LaSn2 in I41/amd was studied in MACE-MPA-0 (machine-learned potential), where its volume equals 30.9 Å³ per atom.

Within DFT (r2SCAN), BaCaIr₂Ge₆ in #38 is found to have an elastic Debye temperature of 283.4 K.

Within hybrid DFT (HSE06), SnGe7C2 in I-4m2 (+1% biaxial strain in the (100) plane) is found to have a volume of 19.2 Å³ per atom.

Within hybrid DFT (HSE06), Sc₄Se₃STe₂ in #5 is found to have an energy of formation of -1.80 eV per atom.

Within DFT (PBEsol), InAlN2 in Pmc21 (-1.6% biaxial strain in the (010) plane) is found to have an energy relative to the unstrained cell of 6.341 meV/atom and a mean in-plane stress, positive in tension of -4.962 GPa.

Ra₄AsP₃H₄ in #160 was studied in PET-MAD-S 1.6 (machine-learned potential), where its bulk modulus equals 31 GPa.

Zr2Au3In2 in R-3m was studied in DFT-LDA, where its density of states within about 0.2 eV of the Fermi level equals 0.649 states/eV per atom.

GeO in #31 was studied in r2SCAN+rVV10 (remark: without LO-TO splitting), where its top optical phonon equals 617 cm⁻¹.

BaAu₂AlGe in #22 was studied in rev-vdW-DF2, where its volume equals 23.5 Å³ per atom.

ordered ZnSe₀.₇₅Te₀.₂₅ in #8 was studied in PBEsol+D3, where its mean electron mass equals 0.11 electron masses.

ordered CdSe₀.₄Te₀.₆ in #160 was studied in DFT (r2SCAN), where its lowest optical phonon at the zone centre (negative if imaginary) equals 21.46 cm⁻¹, its mean lattice thermal conductivity at 300 K equals 4.041 W/(m K), its lattice thermal conductivity across the c axis at 300 K equals 4.166 W/(m K), its lattice thermal conductivity along the c axis at 300 K equals 3.792 W/(m K) and its mean lattice thermal conductivity at 300 K with a single isotope of each element equals 4.095 W/(m K).

ZrRhAg₂ in #139 was studied in DFT (r2SCAN), where its energy of formation equals -0.36 eV per atom.

Within SOGGA, Mg₅TiGa₂ in #21 is found to have a net moment of 0.12 μB per atom.

CuPd in #156 was studied in r2SCAN+SOC, where its density of states within about 0.2 eV of the Fermi level equals 0.543 states/eV per atom and its mean Fermi velocity equals 5.609 10⁵ m/s.

TiV3CN3 in Pm-3m was studied in hybrid DFT (HSE06) (remark: without LO-TO splitting), where its top optical phonon equals 624 cm⁻¹.

Within DFT (r2SCAN), GaBAl4N6 in Cm is found to have a static permittivity of 9.0.